## unsupported (112) nanosheet comprising 8 cationic layers of t-HfO2 (P42/nmc), indexed with a = 3.6 Å, b = 3.6 Å, c = 5.2 Å, (2×1) surface cell, unpassivated
r2SCAN+rVV10 results
remark: the same calculation in HSE06 missed its lab check; it may have no barrier to the lower form; only metastable; the k-mesh can miss a band edge
ionisation energy (from the bulk band edge, mean of both faces): 7.25 eV

## unsupported (001) nanosheet comprising 6 cationic layers of t-Hf0.5Zr0.5O2 (P42/nmc), top and bottom each with 2 extra O as peroxide per 26 Å² cell, alternating atomic layers of Hf and Zr, (hkl) in the 3.6 × 3.6 × 5.2 Å setting
one-shot HSE06 on r2SCAN+rVV10 orbitals and geometries results
remark: this method missed its lab check; the k-mesh can miss a band edge
ionisation energy (from the bulk band edge, mean of both faces): 10.11 eV

## freestanding (011)-oriented ZrO2 thin film 8 cation layers thick, cut from the ferroelectric orthorhombic Pca2_1 phase, polar direction c, 38 Å² surface cell with 1 H⁺ attached to the negative face and 1 F⁻ to the positive face
HSE06 on r2SCAN+rVV10 geometries results
remark: not checked against measurements; sensitive to the arrangement of H; the k-mesh can miss a band edge
ionisation energy (polarization's positive face): 8.94 eV
ionisation energy (polarization's negative face): 6.37 eV
electron affinity (polarization's positive face): 4.14 eV
electron affinity (polarization's negative face): 1.57 eV
calculated band gap (counting any surface states): 4.80 eV